Within rev-vdW-DF2, HCOO adsorbate on Ru(0001) predosed with 1.3 hfac per square nanometre (1.59 nm² cell, hfac: hexafluoroacetylacetonate) is found to have a nearest-neighbour O_ads–Ru_surf distance of 2.10 Å, an O–C bond length in the adsorbate of 1.27 Å and a C–H bond length in the adsorbate of 1.10 Å. The C-F pair (interstitial C and interstitial F) in CuAl2 (I4/mcm) (θ phase structure, 96-site supercell) was studied in PBEsol on rescaled r2SCAN geometries (remark: not checked against measurements; the interaction reaches far, so further shells and periodic images may matter; only an order of magnitude, with no vibrational entropy), where its log10 of the equilibrium association constant K = [XY]/([X][Y]) in dilute solution at 100 °C (pair and free-solute concentrations per host atom) equals 4.2 and its log10 of the equilibrium association constant K = [XY]/([X][Y]) in dilute solution at 400 °C (pair and free-solute concentrations per host atom) equals 2.9. a (0001)-oriented MoSi2 surface (P6222) (C40 structure, 19.7 Å slab, relaxed in the 1×1 cell, cut between atomic planes 2.19 Å apart, with Mo and Si outermost on both sides) was studied in r²SCAN (remark: treated as a metal, though r2SCAN gives it a small gap), where its E_vac − E_F equals 4.09 eV. Experiment gives MoSi2 (I4/mmm) a work function of 4.73 eV. The reaction HBr(g) → HBr(surface, split or whole) on rearranged form of bare monoclinic HfO2(001), after adsorbing 11.4 HBr per nm² (1.05 nm² cell) was studied in HSE06//r2SCAN+rVV10 (remark: not checked against measurements; a rebuilt layer, which a real surface needn't reach), where its integral reaction energy at this coverage, averaged from zero coverage equals -0.98 eV and its ΔE_r averaged over the coverage interval starting at 8.5 nm⁻² and ending at this coverage equals -0.32 eV.